First-principles data

Crystal & Case & Functional & Remark & Result \\
\hline
GaSb:C (F-43m, N_C = 2.7×10²⁰ cm⁻³, 1.56% of Sb sites) & without spin-orbit coupling, r2SCAN+rVV10 cell size and shape kept as before doping, periodically spaced neutral dopants & DFT-r2SCAN & not checked against measurements & depth of E_F below the valence-band edge for rigid undoped-host bands with the same hole count 0.163 eV; D(E_F) for rigid bands of the pure host at matched hole density 2.6e+21 per eV per cm³ \\
GaP:Zn (F-43m, [Zn] = 1.5×10²¹ cm⁻³, 6.25% of the Ga sublattice) & periodic dopants in charge state q = 0, undoped lattice parameters from r2SCAN, w/o SOC & TASK on r2SCAN geometries & not checked against measurements & penetration of the Fermi level into the valence band 0.328 eV; CBM position above E_F 2.664 eV \\
BAs:C (F-43m, [C] = 2.3×10²¹ cm⁻³, 6.25% of the As sublattice) & periodic dopants in charge state q = 0, undoped lattice parameters from r2SCAN, w/o SOC & LAK on r2SCAN geometries & not checked against measurements & penetration of the Fermi level into the valence band 0.566 eV; CBM position above E_F 2.279 eV \\
InSb:Ca (F-43m, N_Ca = 4.5×10²⁰ cm⁻³, 3.12% of In sites) & without spin-orbit coupling, r2SCAN+rVV10 cell size and shape kept as before doping, periodically spaced neutral dopants & LAK on r2SCAN geometries & not checked against measurements & depth of E_F below the valence-band edge for rigid undoped-host bands with the same hole count 0.198 eV; D(E_F) for rigid bands of the pure host at matched hole density 3.6e+21 per eV per cm³ \\
InP:Hg (F-43m, [Hg] = 1.2×10²¹ cm⁻³, 6.25% of the In sublattice) & without spin-orbit coupling, r2SCAN+rVV10 cell size and shape kept as before doping, periodically spaced neutral dopants & TASK on r2SCAN geometries & not checked against measurements & depth of E_F below the valence-band edge for rigid undoped-host bands with the same hole count 0.286 eV; D(E_F) for rigid bands of the pure host at matched hole density 6.8e+21 per eV per cm³ \\
Mg-substituted InAlP2 (P-4m2, 12.5% of the In sublattice, dopant concentration 1.4×10²¹ cm⁻³) & periodically doped ordered alloy, neutral impurities, r2SCAN cell parameters from before doping, excluding SOC & LAK on r2SCAN geometries & not checked against measurements & Fermi level position below the valence band maximum of the undoped host at the same hole concentration with a jellium background 0.279 eV \\
SiGe (F-43m) with 6.25% of the Si atoms replaced by V (1.5×10²¹ cm⁻³) & periodically doped ordered alloy, neutral impurities, r2SCAN cell parameters from before doping, excluding SOC & LAK on r2SCAN geometries & not checked against measurements & depth of E_F below the valence-band edge for rigid undoped-host bands with the same hole count 0.442 eV; D(E_F) for rigid bands of the pure host at matched hole density 5.6e+21 per eV per cm³ \\
V-substituted 2H-WS2 (P63/mmc, 3.12% of W replaced, N_V = 5.7×10²⁰ cm⁻³) & non-SOC calculation, bulk layered phase, ordered array of charge-neutral dopants, undoped lattice constants from r2SCAN+rVV10 & TASK on r2SCAN+rVV10 geometries & not checked against measurements & penetration of the Fermi level into the valence band 0.329 eV; CBM position above E_F 1.648 eV \\
ZnSe (F-43m) with Li on 3.12% of the Zn sites (6.9×10²⁰ cm⁻³) & periodic array of neutral dopants, at the undoped r2SCAN lattice, no spin-orbit coupling & LAK on r2SCAN geometries & not checked against measurements & depth of E_F below the valence-band edge for rigid undoped-host bands with the same hole count 0.141 eV; D(E_F) for rigid bands of the pure host at matched hole density 7.4e+21 per eV per cm³ \\
AlSb (F-43m) with Be on 1.56% of the Al sites (2.7×10²⁰ cm⁻³) & periodic array of neutral dopants, at the undoped r2SCAN+rVV10 lattice, no spin-orbit coupling & DFT-r2SCAN & not checked against measurements & depth of E_F below the valence-band edge for rigid undoped-host bands with the same hole count 0.110 eV; D(E_F) for rigid bands of the pure host at matched hole density 3.7e+21 per eV per cm³ \\
BAs:Ge (F-43m, [Ge] = 1.1×10²¹ cm⁻³, 3.12% of the As sublattice) & periodic dopants in charge state q = 0, undoped lattice parameters from r2SCAN, w/o SOC & DFT-r2SCAN & not checked against measurements & penetration of the Fermi level into the valence band 0.377 eV; CBM position above E_F 1.678 eV \\
ZnSe:N (F-43m, N_N = 3.4×10²⁰ cm⁻³, 1.56% of Se sites) & periodic dopants in charge state q = 0, undoped lattice parameters from r2SCAN, w/o SOC & LAK on r2SCAN geometries & not checked against measurements & depth of E_F below the valence-band edge for rigid undoped-host bands with the same hole count 0.089 eV; D(E_F) for rigid bands of the pure host at matched hole density 5.8e+21 per eV per cm³ \\